| formula | space group | system | method | surface energy [J/m²] |
|---|---|---|---|---|
| AgBi$_2$F$_{12}$ | P-1, no. 2 | (100) slab, top layer F, then 2 F | r2SCAN+rVV10 | 0.23 |
| NaNpO2(CO3) | Pmn21 | (010) surface, ending in NaO2 over O | r2SCAN | 0.58 |
| Y$_2$BiSb | R-3m, no. 166 | (10-11) slab, top layer half a layer of Bi, then Y | r2SCAN+rVV10 | 1.21 |
| YRh$_4$Si$_2$ | Pnma, no. 62 | (101) slab, top layer Si, then Rh | r2SCAN | 1.95 |
| La$_3$Ni$_4$Al$_2$ | C2/m, no. 12 | (001) slab, top layer La, then Ni | r2SCAN | 0.89 |
| Ni4Ir3 | I4/mmm | (103) surface, ending in Ni over Ni and Ir | r2SCAN | 2.46 |
| Cu$_2$CdSiS$_4$ | Pmn2$_1$, no. 31 | (120) slab, top layer CuS, then CdS and S | r2SCAN | 0.31 |
| Mg3HgSe4 | Pmn21 | (110) surface, ending in MgSe over MgSe and MgSe | r2SCAN+rVV10 | 0.58 |
| Na5H29I2O24 | P-1 | (101) surface, ending in 3 H over H | r2SCAN+rVV10 | 0.21 |
| BaBiBS$_4$ | C2/m, no. 12 | (20-1) slab, top layer Ba, then S | r2SCAN | 0.19 |
| BiIn$_3$S$_6$ | P2$_1$/m, no. 11 | (10-1) slab, top layer S, then S and In | r2SCAN+rVV10 | 0.59 |
| Zr$_4$N$_5$ | C2/m, no. 12 | (31-2) slab, top layer N, then Zr$_4$N$_3$ | r2SCAN | 1.36 |
| AgSc(SO$_4$)$_2$ | C2/m, no. 12 | (10-1) slab, top layer 2 O, then 2 O and S | r2SCAN | 0.34 |
| YIr$_3$B$_2$ | P6/mmm, no. 191 | (0001) slab, top layer half a layer of YB$_2$, then 3 Ir | r2SCAN | 2.31 |
| Ca$_2$Pd$_2$Si | Fdd2, no. 43 | (010) slab, top layer half a layer of Si, then Ca | r2SCAN | 1.19 |
| Ba2CrO4 | P21/c | (001) surface, ending in Ba over O, pattern: 1 of 2 that end so | r2SCAN+U | 0.61 |
| GeTe | Pnma | (100) surface, ending in Ge over Te | r2SCAN+rVV10 | 0.23 |
| Sn$_3$Te$_4$ | R-3m, no. 166 | (0001) slab, top layer Te, then Sn | r2SCAN+rVV10 | 0.17 |
| CaNiSiN | P4/nmm, no. 129 | (101) slab, top layer Ca, then Ni | r2SCAN | 1.50 |
| EuPdGa$_3$ | Cmcm, no. 63 | (001) slab, top layer half a layer of EuPdGa, then 2 Ga | r2SCAN | 1.18 |
| rock-salt ScSb | Fm-3m | (111) surface, ending in half a plane of Sc over Sb | r2SCAN+rVV10 | 1.58 |
| nickel selenite (NiSeO$_3$) | Pnma, no. 62 | (110) slab, top layer half a layer of Se$_2$O$_2$, then O | r2SCAN+U | 0.57 |
| Ho$_2$CdGe$_2$ | P4/mbm, no. 127 | (100) slab, top layer half a layer of Cd, then Ge | r2SCAN | 1.18 |
| BaCa$_6$O(PO$_4$)$_4$ | R-3m, no. 166 | (11-20) slab, top layer 2 Ca, then 4 O | r2SCAN | 0.85 |